Computed values

Q: What does MACE-MPA-0 (machine-learned potential) give for the S_N defect in pyrite-type GeN2 (1 out of 16)?
A: The substitutional energy is 0.58 eV.

Task: estimate the HISS result for TiRu2NiAl2 (P4mm).
Answer: density of electronic states g(E) within roughly 0.4 eV on either side of the Fermi level 0.234 states/eV per atom